DFT results

Crystal, Space group, Case, Theory, Remark, Result
V₂CuSi, P4/mmm, on the lattice of V2CuAl, revTPSS, -, electronic density of states near the Fermi level (within about 0.2 eV) 0.550 states/eV per atom
hexagonal WC, -, -, DFT (PBEsol), without LO-TO splitting, top zone-centre optical mode 623 cm⁻¹